DFT results

Q: What does r²SCAN+rVV10 give for Ca4I5Cl3 (space group Cm)?
A: The hole conductivity effective mass (directional harmonic mean) is 0.935 m_e and the energy relative to the composition-weighted average of CaI2 and CaCl2 in their R-3m forms is 16.55 meV per atom.

Task: estimate the r²SCAN result for TaRhGe (space group F-43m) (remark: doubtful).
Answer: hole conductivity effective mass (directional harmonic mean) 0.580 m_e

Task: estimate the MGGAC result for LZC (space group R-3).
Answer: hole conductivity effective mass (directional harmonic mean) 1.916 m_e

Q: What does PBEsol give for LiTaO2 (space group P63/mmc)?
A: The hole conductivity effective mass (directional harmonic mean) is 0.644 m_e, the Hill shear modulus is 115.3 GPa, the Young's modulus (Voigt–Reuss–Hill average) is 282.9 GPa, the elastic constant C11 is 480.6 GPa and the elastic constant C12 is 119.3 GPa.

Q: What does LDA give for RbZnAs (space group P63/mmc)?
A: The hole conductivity effective mass (directional harmonic mean) is 0.074 m_e, the Hill shear modulus is 26.39 GPa, the Young's modulus (Voigt–Reuss–Hill average) is 64.67 GPa, the elastic constant C11 is 108.4 GPa and the elastic constant C12 is 33.21 GPa.

Q: What does PBEsol give for PbSn2ZnSeS3 (space group Cm)?
A: The hole conductivity effective mass (directional harmonic mean) is 0.378 m_e, the Hill shear modulus is 19.44 GPa, the Young's modulus (Voigt–Reuss–Hill average) is 49.56 GPa, the highest Γ-point phonon frequency of the simulation cell is 311.9 cm⁻¹, the energy relative to the composition-weighted average of PbSn2ZnS4 and PbSn2ZnSe4 in their Cm forms is -3.230 meV per atom and the isotropic Poisson ratio (VRH) is 0.275.

Q: What does PBEsol give for Cd2Mg3STe4 (space group R3m)?
A: The hole conductivity effective mass (directional harmonic mean) is 0.335 m_e, the Hill shear modulus is 12.64 GPa, the Young's modulus (Voigt–Reuss–Hill average) is 34.32 GPa, the elastic constant C11 is 60.63 GPa and the elastic constant C12 is 30.74 GPa.

Q: What does BEEF-vdW give for Al3In3SbAs5 (space group Cm) (remark: doubtful: the gap is so narrow that the bands may be inverted)?
A: The hole conductivity effective mass (directional harmonic mean) is 0.095 m_e.

Task: estimate the r²SCAN result for Cd5S4Se (space group I-4).
Answer: hole conductivity effective mass (directional harmonic mean) 0.328 m_e

Task: estimate the r²SCAN result for Cd3ZnSTe3 (space group Amm2).
Answer: hole conductivity effective mass (directional harmonic mean) 0.201 m_e

Q: What does r²SCAN+D3(BJ) give for AlB5Sb5As (space group Pm)?
A: The hole conductivity effective mass (directional harmonic mean) is 0.206 m_e.

Q: What does r²SCAN give for chalcopyrite InGaSb2 (remark: doubtful: the gap is so narrow that the bands may be inverted)?
A: The hole conductivity effective mass (directional harmonic mean) is 0.036 m_e.
When Ga0.5In0.5Sb (alloy, F-43m) is measured, the hole mass is 0.37 m_e (polycrystal, 1.3e+20 carriers per cm³, 300 K, p-type, infrared reflectivity).

Q: What does r²SCAN+D3(BJ) give for Bi4As2S3 (space group P-3m1)?
A: The hole conductivity effective mass (directional harmonic mean) is 0.262 m_e.

Q: What does r²SCAN give for Pb7STe6 (space group R-3m)?
A: The hole conductivity effective mass (directional harmonic mean) is 0.141 m_e.

Task: estimate the SCAN result for strontium carbonate (space group R3m).
Answer: hole conductivity effective mass (directional harmonic mean) 1.832 m_e

Task: estimate the mBJ result for BeZn2S2Se (space group I-4m2).
Answer: hole conductivity effective mass (directional harmonic mean) 0.525 m_e

Task: estimate the PBEsol result for AgBTe2 (space group I-42d).
Answer: hole conductivity effective mass (directional harmonic mean) 0.208 m_e, Hill shear modulus 25.05 GPa, Young's modulus (Voigt–Reuss–Hill average) 66.97 GPa, elastic constant C11 101.2 GPa, elastic constant C12 54.11 GPa and elastic constant C13 57.27 GPa

Q: What does r²SCAN give for Ba4Se2STe (space group Pmmm)?
A: The hole conductivity effective mass (directional harmonic mean) is 0.553 m_e, the highest Γ-point phonon frequency of the simulation cell is 184.8 cm⁻¹ and the energy relative to the composition-weighted average of Ba4Se3Te and Ba4S3Te in their Pmmm forms is -4.696 meV per atom.

Task: estimate the TASK result for aluminium arsenate (space group I41md).
Answer: hole conductivity effective mass (directional harmonic mean) 1.382 m_e

Task: estimate the PBEsol result for KLiMgS2 (space group I-4m2).
Answer: hole conductivity effective mass (directional harmonic mean) 1.131 m_e, Hill shear modulus 11.44 GPa, Young's modulus (Voigt–Reuss–Hill average) 30.12 GPa, elastic constant C11 70.33 GPa and elastic constant C12 8.57 GPa

Q: What does r²SCAN give for Cs2CaMgSb2 (space group P-4m2)?
A: The hole conductivity effective mass (directional harmonic mean) is 0.888 m_e.

Task: estimate the r²SCAN result for Rb2AuAs (space group Cmcm).
Answer: hole conductivity effective mass (directional harmonic mean) 1.465 m_e

Q: What does r²SCAN+rVV10 give for Ba2Ag5AsSe5S (space group Cm)?
A: The hole conductivity effective mass (directional harmonic mean) is 1.013 m_e.

Task: estimate the PBEsol+D3(BJ) result for MgCd4Se4S (space group P1).
Answer: hole conductivity effective mass (directional harmonic mean) 0.271 m_e